Calculated properties

HSE06 gives InGa3AlAs2Sb3 (Cm) (at 1.5 GPa) a volume of 26.8 Å³/atom.
PET-OMat-S (machine-learned potential) predicts that AuPb (P21/m) has a shear modulus (Hill average) of 13.50 GPa, a Young's modulus (Hill average) of 37.70 GPa, a Poisson's ratio (Hill average) of 0.396, a longitudinal speed of sound in a polycrystal of 2.418 km/s, a transverse speed of sound in a polycrystal of 1.004 km/s and an elastic Debye temperature of 115.6 K.
r2SCAN+D3(BJ)-ATM gives Ba<sub>4</sub>Zn<sub>2</sub>SbAsBi<sub>2</sub> (Cm) a theoretical band gap of 0.23 eV.
WC predicts that LaNiZnAl (R3m) has a density of states within about 0.2 eV of the Fermi level of 0.830 states/eV per atom and a mean Fermi velocity of 3.062 10⁵ m/s.
OFR2 predicts that B<sub>4</sub>Al<sub>2</sub>PSb<sub>5</sub> (P3m1) has a volume of 20.1 Å³/atom.
SevenNet-l3i5 (machine-learned potential) predicts that VNb<sub>2</sub>Rh<sub>3</sub> (P4/mmm) has a bulk modulus of 229 GPa.
vdW-DF-cx gives NbRhSi (F-43m) a theoretical smallest direct gap of 0.746 eV.
r2SCAN predicts that Ag<sub>2</sub>HgSiS<sub>2</sub>Se<sub>2</sub> (C2) (remark: without LO-TO splitting) has a top optical phonon of 503 cm-1.
PBEsol gives FrOsF<sub>6</sub> (R-3m) (ε<sub>biax</sub> = -1% in the (10-10) plane) a largest spin moment on one atom of 1.586 μB, an energy relative to the unstrained cell of 0.335 meV/atom and a mean in-plane stress, positive in tension of -0.272 GPa.
r2SCAN+rVV10 gives Hf<sub>3</sub>ZrC<sub>4</sub> (Pm-3m) (remark: doubtful: it includes the strain energy of another functional's geometry) an energy of formation of -1.16 eV/atom.
MS0 gives ScGa<sub>2</sub> (P6/mmm) a theoretical band gap of 0.00 eV.
PBEsol gives SrTiF<sub>5</sub> (C2/c) (at 4.5 gigapascals) a lowest optical phonon at the zone centre (negative if imaginary) of 49.26 cm⁻¹.
PET-MAD-S 1.6 (machine-learned potential) gives Y<sub>3</sub>AuCu<sub>2</sub> (P4/mmm) a volume of 21.6 Å³/atom.
PBEsol gives MgHgS<sub>2</sub> (P3m1) a hole mass (harmonic mean over directions) of 0.251 m_e, a shear modulus (Hill average) of 16.29 GPa, a Young's modulus (Hill average) of 44.71 GPa, an elastic constant C11 of 82.60 GPa and an elastic constant C12 of 51.23 GPa.
rVV10 predicts that HfSnSSe<sub>3</sub> (Cm) (remark: doubtful: it relaxed to a cell whose proportions differ from the given one's by over 8%) has a theoretical band gap of 0.47 eV.
r2SCAN gives Hf3Fe2Ni (P4/mmm) (+3% uniaxial strain along [100], other dimensions held) a lowest optical phonon at the zone centre (negative if imaginary) of 64.36 cm⁻¹.